Crystal & Space group & Functional & Result & measured \\
\hline
Cs$_2$F$_6$InRb & Fm$\bar{3}$m & r2SCAN & optical dielectric constant 2.17; frequency of the lowest Γ-point optical mode -52 cm⁻¹; highest zone-centre vibrational frequency including the LO shift 507 cm⁻¹ & - \\
YAgS2 & I41md & r2SCAN & ρ 4.92 g/cm^3; E$_{hull}$ (compound itself excluded from the hull) 22 meV/atom & - \\
NaCaAs & Pnma & r2SCAN & r2SCAN electronic dielectric constant 6.51 & - \\
InS & I4/mcm & HSE06 & computed energy gap 0.74 eV & InS (β, orthorhombic, Pnnm): band gap 2.07 eV (indirect) \\
orthorhombic AgCl$_2$Cs & - & HSE06+D3 & computed smallest direct band-gap energy E$_g$,dir 4.25 eV; ρ 4.51 g/cm^3; E$_{hull}$ (compound itself excluded from the hull) -10 meV/atom & - \\
InNi$_4$Sc & F$\bar{4}$3m & r2SCAN & magnetic moment 0.00 μ_B/atom & - \\
tetragonal BaF$_4$Sn & - & HSE06 & average volume per atom 18.4 Å^3/atom & - \\
paraelectric LiO$_3$Ta & - & r2SCAN+rVV10 & hole effective mass in the heaviest direction 2.835 mₑ; energy separation between the highest and second-highest valence bands at the VBM k-point 0.17 eV; n-type N$_v$*K* 8.0 & - \\
FeLi$_3$MoO$_5$ & P1 & r2SCAN & formation enthalpy -2.08 eV atom⁻¹ & - \\
Mo$_2$O$_6$·H$_2$O & Cmc2$_1$ & r2SCAN+rVV10 & static dielectric constant κ 61.5 & - \\
LaNiCu4 & P-6m2 & r2SCAN & magnetic moment 0.00 μ_B/atom & - \\
La6PbBiO2 & Fm-3m & r2SCAN & formation enthalpy -1.65 eV atom⁻¹ & - \\